Within the Bethe-Salpeter equation (on r2SCAN's bands, from HSE06's gap), P4S5 (P21/m) (gap: HSE06) is found to have a photon energy of the first bright exciton (counted from HSE06's gap) of 2.75 eV.

Within r2SCAN meta-GGA, AlTiO₃ (R32) is found to have a calculated band gap of 0.40 eV.